Computed values

Crystal, Case, Theory, Remark, Result
first intermediate in the aqueous cleavage of the Si-O bond of Si(OH)3-OH by NH3, "3 further explicit waters, etchant at 1 mol/L, associative path; at this point: adduct", B3LYP-D4/C-PCM, -, internuclear distance of the scissile Si–O bond to the leaving group 1.754 angstrom; Si–N distance to the incoming group 1.988 angstrom; angle θ between the newly formed bond and the bond to the leaving group (LG) 177 deg
intermediate in the aqueous cleavage of the Si-O bond of Si(CH3)(OH)2-OSiH3 (a cluster model of a low-k organosilicate) by water (helped by F⁻), "3 further explicit waters, etchant at 1 mol/L, associative path; at this point: adduct", B3LYP-D4/C-PCM, -, internuclear distance of the scissile Si–O bond to the leaving group 1.733 angstrom
fourth transition state in the aqueous cleavage of the Si-O bond of Si(OH)F2-OSiH3 (a cluster model of SiO2) by water (helped by acetic acid), "3 further explicit waters, etchant at 1 mol/L, associative path; at this point: Si-O breaks", B3LYP-D4/C-PCM, -, internuclear distance of the scissile Si–O bond to the leaving group 2.218 angstrom; imaginary frequency magnitude 131 cm^-1
the first transition state in the aqueous cleavage of the Si-O bond of Si(OSiH3)(OH)2-OSiH3 (a cluster model of SiO2) by H3PO4 with H3O⁺, "3 further explicit waters, etchant at 1 mol/L, its parts already together, associative path; at this point: Si-O forms", B3LYP-D4/C-PCM, -, internuclear distance of the scissile Si–O bond to the leaving group 1.654 angstrom; imaginary frequency magnitude 106 cm^-1; Si···O distance for the bond being formed 2.267 angstrom; angle between the forming bond and the leaving-group bond 83 deg
first transition state in the aqueous cleavage of the Si-O bond of Si(OH)-O at a bridgehead of the cage Si(OSiH2O)3SiH (a cluster model of SiO2) by HF, "3 further explicit waters, etchant at 1 mol/L, associative path; at this point: Si-F forms and H transfer", B3LYP-D4/C-PCM, -, internuclear distance of the scissile Si–O bond to the leaving group 1.642 angstrom; imaginary frequency magnitude 184 cm^-1; Si···F distance for the bond being formed 2.217 angstrom; angle between the forming bond and the leaving-group bond 81 deg
the product complex of the gas-phase reaction Si(CH3)3(OCH3) + Si(NH2)4 → Si(CH3)3(NHSi(NH2)3) + CH3OH, singlet; second reactant: a molecular model of an amino group; surface modeled: silicon nitride, ωB97X-D3(BJ), -, d(Si–O) for the bond broken by the reaction 4.48 angstrom; Mayer bond index of the Si-O bond that the reaction cleaves 0.00; d(H–N) for the bond broken by the reaction 2.85 angstrom; Mayer bond index of the H-N bond that the reaction cleaves 0.00; silicon–nitrogen distance for the bond that the reaction forms 1.74 angstrom; Mayer bond index of the Si-N bond that the reaction creates 1.06
"first intermediate in the aqueous cleavage of the Si-O bond of Si-OH at a corner of the cage Si4O6, whose other corners bear H (a cluster model of SiO2) by F⁻", "3 further explicit waters, etchant at 1 mol/L, associative path; at this point: adduct", B3LYP-D4/C-PCM, -, internuclear distance of the scissile Si–O bond to the leaving group 1.673 angstrom; Si–F distance to the incoming group 1.691 angstrom; angle θ between the newly formed bond and the bond to the leaving group (LG) 88 deg
the third transition state in the aqueous cleavage of the Si-O bond of Si(OSiH3)F2-OSiH3 (a cluster model of SiO2) by water (helped by H2SO4), "3 further explicit waters, etchant at 1 mol/L, its parts already together, associative path; at this point: Si-O breaks", B3LYP-D4/C-PCM, -, internuclear distance of the scissile Si–O bond to the leaving group 2.282 angstrom; imaginary frequency magnitude 169 cm^-1
second transition state in the aqueous cleavage of the Si-O bond of Si(OH)3-OH by HF2⁻, "3 further explicit waters, etchant at 1 mol/L, associative path; at this point: 2 H transfers", B3LYP-D4/C-PCM, -, internuclear distance of the scissile Si–O bond to the leaving group 1.773 angstrom; imaginary frequency magnitude 604 cm^-1
first intermediate in the aqueous cleavage of the Si-O bond of Si(OSiH3)(OH)2-OSiH3 (a cluster model of SiO2) by HF with H3PO4, "3 further explicit waters, etchant at 1 mol/L, its parts already together, associative path; at this point: adduct", B3LYP-D4/C-PCM, -, internuclear distance of the scissile Si–O bond to the leaving group 1.786 angstrom; Si–F distance to the incoming group 1.751 angstrom; angle θ between the newly formed bond and the bond to the leaving group (LG) 179 deg
the transition state of the gas-phase reaction Si(CH3)3(OCH3) + cyclo[CH2SiH2CH2SiH2] → Si(CH3)3(CH2SiH2CH2SiH2OCH3), singlet path; second reactant: a molecular model of a carbosilane ring of two Si; surface modeled: a low-k organosilicate, ωB97X-D3(BJ), -, incipient Si–O bond distance 1.78 angstrom; Si–O Mayer bond order (forming bond) 0.69
fourth intermediate in the aqueous cleavage of the Si-O bond of Si(NH2)3-OSiH3 (a cluster model of silicon oxynitride) by acid hydrolysis with H3O⁺, "3 further explicit waters, etchant at 1 mol/L, associative path; at this point: adduct", B3LYP-D4/C-PCM, -, internuclear distance of the scissile Si–O bond to the leaving group 1.949 angstrom
second transition state in the aqueous cleavage of the Si-O bond of SiF3-OPO(OH)2 (a cluster model of phosphosilicate glass) by HF, "3 further explicit waters, etchant at 1 mol/L, associative path; at this point: Si-O forms", B3LYP-D4/C-PCM, -, internuclear distance of the scissile Si–O bond to the leaving group 1.711 angstrom; imaginary frequency magnitude 67 cm^-1; Si···O distance for the bond being formed 2.968 angstrom; angle between the forming bond and the leaving-group bond 73 deg
the gas-phase reaction Si(CH3)3(OCH3) + SiF(OH)(OSiH3)2 → Si(CH3)3(OSiF(OSiH3)2) + CH3OH, second reactant: a molecular model of a silanol beside a fluoride; surface modeled: silica, ωB97X-D3(BJ), -, d(Si–O) of the new bond in the first product 1.67 angstrom; Si–O Mayer bond order in the first product (new bond) 1.02; Hirshfeld (stockholder) charge on the silicon atom at the site of reaction in the first product 0.46 e; d(H–O) of the new bond in the second product 0.96 angstrom; H–O Mayer bond order in the second product (new bond) 0.98
first intermediate in the aqueous cleavage of the Si-O bond of Si(OSiH3)2(OH)-OSiH3 (a cluster model of SiO2) by water (helped by NH4⁺), "3 further explicit waters, etchant at 1 mol/L, associative path; at this point: adduct", B3LYP-D4/C-PCM, -, internuclear distance of the scissile Si–O bond to the leaving group 1.819 angstrom
TS for the gas-phase reaction of Si(OCH₃)₃(CH₂CH₂CH₃) with cyclo[OSiH₂OSiH₂OSiH₂] to give Si(OCH₃)₂(CH₂CH₂CH₃)(OSiH₂OSiH₂OSiH₂OCH₃), "singlet path, step 1 of 2; second reactant: a molecular model of a siloxane ring of three Si; surface modeled: silica", ωB97X-D3(BJ), -, "Si-O distance (shorter bond that the reaction breaks) 1.76 Å; Si-O Mayer bond order (shorter bond that the reaction breaks) 0.75; Si-O distance (longer bond that the reaction breaks) 1.77 Å; Si-O Mayer bond order (longer bond that the reaction breaks) 0.79; internuclear distance R(Si–O) for the shorter bond formed on going from reactants to products 1.79 angstrom; Si-O Mayer index, shorter of the reaction's new bonds 0.73"
the third intermediate in the aqueous cleavage of the Si-O bond of SiF3-OAs(OH)2 (a cluster model of arsenic-doped oxide) by HF with H3O⁺, "3 further explicit waters, etchant at 1 mol/L, its parts already together, associative path; at this point: adduct", B3LYP-D4/C-PCM, -, internuclear distance of the scissile Si–O bond to the leaving group 1.847 angstrom
second transition state in the aqueous cleavage of the Si-O bond of Si(OSiH3)2(CH3)-OSiH3 (a cluster model of a low-k organosilicate) by OH⁻, "3 further explicit waters, etchant at 1 mol/L, associative path; at this point: Si-O breaks", B3LYP-D4/C-PCM, -, internuclear distance of the scissile Si–O bond to the leaving group 2.318 angstrom; imaginary frequency magnitude 128 cm^-1
"intermediate in the aqueous cleavage of the Si-O bond of Si(OH)-O at a corner of the cube Si8O12, whose other corners bear H (a cluster model of SiO2) by HF2⁻", "3 further explicit waters, etchant at 1 mol/L, associative path; at this point: adduct", B3LYP-D4/C-PCM, -, internuclear distance of the scissile Si–O bond to the leaving group 1.657 angstrom; Si–F distance to the incoming group 1.911 angstrom; angle θ between the newly formed bond and the bond to the leaving group (LG) 85 deg
the product complex of the gas-phase reaction Si(CH3)3(OCH3) + HOSiH2OSiH2OH → Si(CH3)3(OSiH2OSiH2OH) + CH3OH, singlet; second reactant: a molecular model of a pair of neighbouring silanols; surface modeled: silica, ωB97X-D3(BJ), -, d(Si–O) for the bond broken by the reaction 3.81 angstrom; Mayer bond index of the Si-O bond that the reaction cleaves 0.00; d(H–O) for the bond broken by the reaction 1.95 angstrom; Mayer bond index of the H-O bond that the reaction cleaves 0.05; silicon–oxygen distance for the bond that the reaction forms 1.68 angstrom; Mayer bond index of the Si-O bond that the reaction creates 0.95
"TS2 (Si(OSiH₃)F₂-OSiH₃ + HCl, Si–O cleavage, SiO₂ cluster model, aq.)", "3 further explicit waters, etchant at 1 mol/L, its parts already together, associative path; at this point: Si-Cl forms and H transfer", B3LYP-D4/C-PCM, -, internuclear distance of the scissile Si–O bond to the leaving group 1.781 angstrom; imaginary frequency magnitude 274 cm^-1; Si···Cl distance for the bond being formed 2.576 angstrom; angle between the forming bond and the leaving-group bond 88 deg
intermediate in the aqueous cleavage of the Si-O bond of Si(OH)3-OAl(OH)3⁻ (a cluster model of a silicate of Al) by F⁻, "3 further explicit waters, etchant at 1 mol/L, associative path; at this point: adduct", B3LYP-D4/C-PCM, continuum solvation is poor at so high a charge, internuclear distance of the scissile Si–O bond to the leaving group 1.629 angstrom; Si–F distance to the incoming group 1.894 angstrom; angle θ between the newly formed bond and the bond to the leaving group (LG) 89 deg
"transition state 1 of the reaction in which water, aided by H₃PO₄, splits the Si–O bond of the SiO₂ cluster model Si(OH)₃-OSi(OH)F₂ in aqueous solution", "3 further explicit waters, etchant at 1 mol/L, associative path; at this point: Si-O forms", B3LYP-D4/C-PCM, -, internuclear distance of the scissile Si–O bond to the leaving group 1.689 angstrom; imaginary frequency magnitude 99 cm^-1; Si···O distance for the bond being formed 2.215 angstrom; angle between the forming bond and the leaving-group bond 179 deg
TS1 for Si-O cleavage of Si(OSiH₃)(OH)₂-OSiH₃ (SiO₂ cluster model) by aqueous F⁻, "3 further explicit waters, etchant at 1 mol/L, associative path; at this point: Si-F forms", B3LYP-D4/C-PCM, -, internuclear distance of the scissile Si–O bond to the leaving group 1.650 angstrom; imaginary frequency magnitude 136 cm^-1; Si···F distance for the bond being formed 2.177 angstrom; angle between the forming bond and the leaving-group bond 82 deg